Calculated properties

Task: estimate the BLYP result for CoLaBN [No. 129].
Answer: theoretical energy gap 0.00 eV

Q: What does DD-RSH-CAM give for CsRbCaFI3 [Imm2]?
A: The theoretical energy gap is 6.14 eV.

Task: estimate the DD-RSH-CAM result for MgSrO<sub>4</sub> [No. 5].
Answer: theoretical energy gap 7.40 eV

Q: What does PBEsol give for MoZrN [No. 129] (uniaxial [110] strain of -1%)?
A: The theoretical energy gap is 0.00 eV.

When unstrained InSb (zincblende, F-43m) is measured, the band gap is 0.17 eV (300 K).
Q: What does mBJ give for InSb (uniaxial [001] strain of +2.4%)?
A: The theoretical energy gap is 0.19 eV.

Task: estimate the HSE06 result for TiScMg [No. 107].
Answer: theoretical energy gap 0.00 eV

Q: What does HSE12s give for Al<sub>2</sub>Cu<sub>2</sub>NiRhTa<sub>2</sub> [No. 115]?
A: The theoretical energy gap is 0.00 eV.

Task: estimate the HSE06 result for Nb<sub>2</sub>SrBa<sub>3</sub>O<sub>9</sub> [No. 164].
Answer: theoretical energy gap 4.45 eV

Q: What does r2SCAN give for PbSe<sub>2</sub> [No. 205] (under biaxial strain of +2.4% in the (111) plane, other dimensions fixed)?
A: The theoretical energy gap is 0.72 eV.

Task: estimate the HSE06 result for Al<sub>2</sub>MgO<sub>4</sub> [No. 63] (uniaxial [100] strain of +2.25%).
Answer: theoretical energy gap 6.91 eV

Q: What does HSE06 give for TaLuO<sub>4</sub> [No. 36]?
A: The theoretical energy gap is 5.10 eV.

Q: What does LDA give for MgInTi<sub>4</sub>C<sub>2</sub> [No. 187]?
A: The theoretical energy gap is 0.00 eV.

Task: estimate the optB88-vdW result for molybdenum zinc gallium carbide (Mo$_{4}$ZnGaC$_{2}$) [P$\bar{6}$m2, no. 187].
Answer: theoretical energy gap 0.00 eV

Q: What does PBEsol give for Cu<sub>3</sub>Zr<sub>3</sub>SiGe<sub>2</sub> [No. 189]?
A: The theoretical energy gap is 0.00 eV.

Q: What does HSE06 give for Al<sub>2</sub>CuLiO<sub>4</sub> [No. 166] (superlattice with a 1 + 1 repeat)?
A: The theoretical energy gap is 3.30 eV.

Task: estimate the DD-RSH-CAM result for ZnBa<sub>2</sub>O<sub>3</sub> [No. 15].
Answer: theoretical energy gap 5.76 eV